compound  symmetry  system  theory  result  observed
SnGeO4  P321  at 1 GPa  r2SCAN  reciprocal of the direction-averaged inverse hole effective mass 1.355 m₀  -
m-hafnium oxide  -  -  optB88-vdW  computed energy gap 4.07 eV  band gap 5.8 eV (monoclinic)